DFT results

Cr₂SrAs₂ in I4/mmm, neutral vacant arsenic site, 25-atom supercell, referenced to the pure elements by PET-OMat-S (machine-learned potential) (remark: not the ground state) => defect formation enthalpy ΔHf 2.98 eV
ZnNi₄Y₂As₃ in P-4m2, neutral vacant yttrium site, 30-atom supercell, referenced to the pure elements by HSE06 hybrid DFT (remark: doubtful: it includes the strain energy of another functional's geometry) => defect formation enthalpy ΔHf 4.62 eV
Sn₂BaO₃ in Pnna, neutral vacant tin site, 24-atom supercell, referenced to the pure elements by DFT (PBEsol) => defect formation enthalpy ΔHf 2.76 eV
Hg₄CdTe₅ in I-4, neutral tellurium self-interstitial, 30-atom supercell, referenced to the pure elements by HSE06 hybrid DFT (remark: doubtful: it includes the strain energy of another functional's geometry) => defect formation enthalpy ΔHf 1.60 eV
SnGe₄S₂Se₃ in R3m, neutral vacant germanium site (site 2 of 4), 40-atom supercell, referenced to the pure elements by PET-OMAD-S (machine-learned potential) => defect formation enthalpy ΔHf 0.17 eV
In₂TlCsI₄ in P2/m, neutral vacant indium site (site 1 of 2), 32-atom supercell, referenced to the pure elements by PET-OMat-S (machine-learned potential) => defect formation enthalpy ΔHf 0.42 eV
BiInMg₁₄ in P4/mmm, neutral vacant magnesium site (site 5 of 5), 32-atom supercell, referenced to the pure elements by HSE06 hybrid DFT (remark: doubtful: it includes the strain energy of another functional's geometry) => defect formation enthalpy ΔHf 0.58 eV
TiPd12Sn3 in P4/mmm, neutral Pd-on-Sn antisite (site 2 of 2), 32-atom cell, from the pure elements by TM (remark: doubtful: it includes the strain energy of another functional's geometry) => defect formation enthalpy ΔHf 2.30 eV
Ca3AsClBr2 in P4/mmm, neutral As-on-Cl antisite, 28-atom cell, from the pure elements by DFT (PBEsol) => defect formation enthalpy ΔHf 4.70 eV
AlCd₂AgSe₄ in I-42m, neutral vacant selenium site, 32-atom supercell, referenced to the pure elements by DFT (PBEsol) => defect formation enthalpy ΔHf 2.59 eV
Cd₅S₂SeTe₂ in Cm, neutral vacant sulfur site (site 1 of 2), 30-atom supercell, referenced to the pure elements by DFT-LDA (remark: doubtful: it includes the strain energy of another functional's geometry) => defect formation enthalpy ΔHf 3.29 eV
Al₆Ag in R-3m, neutral vacant aluminum site (site 3 of 3), 28-atom cell, Ag-rich growth conditions by HSE06 hybrid DFT (remark: doubtful: it includes the strain energy of another functional's geometry) => defect formation enthalpy ΔHf 0.83 eV
Zn₂CoMn in P4mm, neutral antisite zinc on the manganese sublattice, 32-atom supercell, referenced to the pure elements by DFT (PBEsol) (remark: doubtful: it relaxed to a cell whose proportions differ from the given one's by over 8%) => defect formation enthalpy ΔHf 0.55 eV
Pt2AgSn4 in R-3m, neutral O interstitial, 28-atom cell, from the pure elements by HSE06 hybrid DFT (remark: doubtful: it includes the strain energy of another functional's geometry) => defect formation enthalpy ΔHf -0.84 eV
In₂Pd₅Sc in I4/mmm, neutral antisite scandium on the indium sublattice, 32-atom supercell, referenced to the pure elements by rMS-RPBEl (remark: doubtful: it includes the strain energy of another functional's geometry) => defect formation enthalpy ΔHf -1.16 eV
Zr₃Hf₂C₂N₃ in Cm, neutral vacant carbon site (next to 6 Zr), 30-atom supercell, referenced to the pure elements by r2SCAN meta-GGA => defect formation enthalpy ΔHf 1.96 eV